Calculated properties

low-density amorphous InGaZnO4 (4.75 g/cm³), O atom (bonded to 2 In, 1 Ga and 1 Zn; 3.80 Å from the defect) at interstitial H (charge +1; as a hydroxyl; nearest metals Zn at 2.5 Å, In at 2.6 Å, Ga at 2.6 Å, Zn at 2.6 Å and Zn at 2.8 Å); r²SCAN (remark: not checked against measurements; a learned potential made the glass; includes a lasting rearrangement of the glass; without the cell's charged background, about 0.2 eV higher per unit of positive charge; with the core hole its sign may differ); ΔEB(O 1s, initial state) with respect to the pristine-film O average: 0.19 eV; defect-induced initial-state shift in the O 1s binding energy of the same atom: -0.22 eV